sapphire (Al2O3), chlorine incorporated on the oxygen sublattice next to calcium incorporated on the aluminum sublattice, charge +2, spin 1, about C1 symmetry, nucleus: Al with 6 O at 1.78 to 2.24 Å, 2.24 Å from the atom with the most spin; DD-PBE0 on HSE06 geometries (remark: the isotropic part lacks core polarization); isotropic ²⁷Al hyperfine coupling a: -11.8 MHz; axial ²⁷Al hyperfine coupling b (A∥ = a + 2b): 0.25 MHz
otherwise clean 2×2 reconstruction of the GaAs(111)A face, reaction H2(g) + CH3* → H* + CH4(g) (exchange with a surface group; the molecule's H atom bonds to the surface group's C atom, and the rest of the molecule stays on the surface) at a surface Ga atom, neighbouring As site occupied by H, cell area 1.66 nm²; r2SCAN+rVV10; Bader charge of the reacting C atom at the transition state: -0.42 e